According to r2SCAN meta-GGA, Np-237 Moessbauer spectrometry of Cs₂NpO₂F₄ in C2/m has an isomeric shift of Np referred to NpAl₂ of -53 mm/s.
At the r2SCAN meta-GGA level, LaSiAs₃ in Pbca shows a real part of the dielectric constant at a wavelength of 633 nm of 7.3 and an imaginary part of the dielectric function at 633 nm of 3.8.
According to r2SCAN meta-GGA, V₂AlB₆ in P6/mmm has an absorptive part of the interband relative permittivity at 3 eV of 14 and an absorptive part of the interband relative permittivity at 5 eV of 8.4.
At the r2SCAN meta-GGA level, Ni₄Zn₅Ga in C2/m shows a plasma energy of 5.08 eV, a root mean square (RMS) electron velocity on the Fermi surface of 5.60 ×10⁵ m/s, an interconnect figure of merit ρλ of 11.5 ×10⁻¹⁶ Ω m², an ω_p,min of 4.53 eV, a largest principal plasma frequency of 5.37 eV and a best-axis ρλ of 9.57 ×10⁻¹⁶ Ω m².
According to r2SCAN meta-GGA, Hf₂ZrRh₃ in P4/mmm has a cell volume per atom of 17 A^3/atom.
At the r2SCAN+rVV10 level, Cs₄Cl₃F in Cmmm shows an energy separation between the two highest valence bands of 0.00 eV.
According to r2SCAN meta-GGA, Hf2Ru5InB2 in P4/mbm has a formation enthalpy of -0.6 eV/atom.
According to r2SCAN meta-GGA, Ca7SnN6 in Ibam has a calculated band gap E_g of 1.6 eV.
According to r2SCAN meta-GGA, ZrTi₂CuN in P4/mmm has a V_zz(Zr) of -10.9 ×10²¹ V/m², a η_Q(Zr) of 0.00, an unsigned quadrupole coupling constant (QCC) of Zr of 46.6 MHz, a position of the highest-frequency peak in the zirconium NQR spectrum of 14.0 MHz, a V_zz(Ti) of -9.56 ×10²¹ V/m² and a η_Q(Ti) of 0.04.
According to r2SCAN meta-GGA, Ta₆W₅Mo in Immm has an intensity reflection coefficient at 450 nm of 49 %, an intensity reflection coefficient at 550 nm of 48 %, an intensity reflection coefficient at 633 nm of 54 % and an intensity reflection coefficient at 650 nm of 56 %.
According to r2SCAN meta-GGA, YMg₃In₂ in C2/m has an In–In nearest-neighbor distance of 2.83 angstrom, a distance between the nearest magnesium and indium atoms of 2.84 angstrom and a distance between the nearest yttrium and indium atoms of 3.27 angstrom.
At the r2SCAN meta-GGA level, TaPt₆Cu₅ in Cmmm shows a Ta 5d electron count per atom (filled states) of 3.8, an occupied Ta 5d band center relative to the Fermi level of -4.18 eV, a Pt 5d electron count per atom (filled states) of 9.1, an occupied Pt 5d band center relative to the Fermi level of -3.59 eV, a Cu 3d electron count per atom (filled states) of 9.7 and an occupied Cu 3d band center relative to the Fermi level of -2.58 eV.
At the r2SCAN meta-GGA level, Zr4NiSi4 in C2/m shows a bulk elastic modulus of 157 GPa.
At the r2SCAN+rVV10 level, LaBi₃ in Cmcm shows a Bi–Bi nearest-neighbor distance of 3.22 angstrom and a distance between the nearest lanthanum and bismuth atoms of 3.33 angstrom.
At the r2SCAN+U level, CuMg₁₄NiO₁₆ in Pmmm shows a calculated band gap E_g of 0.5 eV.
According to r2SCAN meta-GGA, BaAg₂CuF₆ in P2₁/c has an effective mass of electrons of 10.00 m_0.
At the r2SCAN meta-GGA level, SrMg₂AuZn in I4mm shows an unsigned quadrupole coupling constant (QCC) of Mg of 2.24 MHz, a position of the highest-frequency peak in the magnesium NQR spectrum of 0.672 MHz, a V_zz(Zn) of -3.87 ×10²¹ V/m², a η_Q(Zn) of 0.00, an unsigned quadrupole coupling constant (QCC) of Zn of 11.4 MHz and a position of the highest-frequency peak in the zinc NQR spectrum of 3.43 MHz.
According to r2SCAN meta-GGA, BaAg2F8 in I422 has an avg. Bader charge (Ag) of 1.54 e, an avg. Bader charge (Ba) of 1.78 e and an avg. Bader charge (F) of -0.61 e.
According to r2SCAN meta-GGA, Ni2CuIn in Pmmn has a N(E_F) of 0.44 per eV per atom.
At the r2SCAN meta-GGA level, SrAl₂Sn₂ in I4/mmm shows a formation enthalpy of -0.2 eV/atom.
At the r2SCAN+rVV10 level, SrAgSBr in R3̄m shows an average volume of silver atoms by Bader partitioning of 20.8 Å^3, an average volume of strontium atoms by Bader partitioning of 18.5 Å^3, an average volume of sulfur atoms by Bader partitioning of 26.4 Å^3 and an average volume of bromine atoms by Bader partitioning of 41.5 Å^3.
According to r2SCAN meta-GGA, Ni₅Pt₆ in P2/m has a magnitude of m_s(Pt) with SOC of 0.38 μB and a net spin moment μ_S from a spin-orbit calculation of 6.72 μB per formula unit.
According to r2SCAN meta-GGA, Ni₆In₂AlSn₃ in Pmm2 has an average volume of nickel atoms by Bader partitioning of 13.8 Å^3, an average volume of indium atoms by Bader partitioning of 19.1 Å^3, an average volume of aluminum atoms by Bader partitioning of 10.2 Å^3 and an average volume of tin atoms by Bader partitioning of 21.9 Å^3.
At the HSE06 hybrid DFT level, Li₃CeNp₂S₆ in C2/m shows a calculated smallest valence-to-conduction band separation at the same k-point of 1.64 eV.
According to r2SCAN+U, MnPaTiO₆ in C2/c has a net magnetization of 0.4 μ_B/atom.
At the r2SCAN+rVV10 shifted to the HSE06 gap level, FrCeTe2 in R-3m shows a calculated onset–gap separation (E_onset − E_gap) of 1.18 eV, an absorption threshold for vertical transitions at α = 10 μm⁻¹ of 3.57 eV, a coefficient of direct absorption for 589 nm light of 0.00 per μm and an ideal solar conversion efficiency of a 0.5 micron thick PV cell without phonon-assisted absorption of 6.3 %.
At the r2SCAN meta-GGA level, Er₂YbS₄ in Pnma shows a total magnetization excluding the 4f moments of erbium of 0.06 μB per formula unit, a magnetisation without the erbium 4f contribution of 0.005 T and a P(E_F) in % without the 4f magnetic moments on Er of -83.
At the r2SCAN+rVV10 level, LiBaTaS4 in P21/m shows an electron density-of-states effective mass of 1.6 m_0, an effective conduction band density of states (300 K) of 5.1e+19 cm^-3, an energy difference between the first and second conduction bands of 0.27 eV, an effective hole mass of 1.4 m_0, a hole density-of-states effective mass of 2.2 m_0 and a VB effective density of states at 300 K of 8.2e+19 cm^-3.
According to r2SCAN+rVV10, La₄AuTe₂Se in P2/m has an unscreened Drude plasma energy of 2.48 eV, a smallest principal Drude plasma energy ħω_p of 1.89 eV, a lowest plasmon energy ħω_pl of 10.94 eV, a −Re(ε)/Im(ε) at a wavelength of 633 nm of 0.07, a solar absorptance at zero transmittance of 58 % and a luminous transmittance T_lum for a 10 nm thin film of 67 %.
According to r2SCAN+U+rVV10, Tl₂MnBr₄Cl in P4/mmm has a Tl 6s electron count per atom (filled states) of 2.0, an occupied Tl 6s band center relative to the Fermi level of -3.75 eV, a Tl 6p electron count per atom (filled states) of 0.8, a Mn 3d electron count per atom (filled states) of 5.1, an occupied Mn 3d band center relative to the Fermi level of -4.05 eV and a Br 4p electron count per atom (filled states) of 5.4.
According to r2SCAN meta-GGA, Y₆RhO₁₂ in R3̄ has an avg. Bader charge (Y) of 2.23 e, an avg. Bader charge (Rh) of 2.02 e and an avg. Bader charge (O) of -1.28 e.
At the r2SCAN+U level, HfGeMoO6 in P42nm shows an average volume of hafnium atoms by Bader partitioning of 9.8 Å^3, an average volume of germanium atoms by Bader partitioning of 6.2 Å^3, an average volume of molybdenum atoms by Bader partitioning of 10.6 Å^3 and an average volume of oxygen atoms by Bader partitioning of 12.2 Å^3.